DFT results

compound; symmetry; theory; formation energy per atom [eV atom⁻¹]
AgGeSbSe3; Cc; r²SCAN; -0.21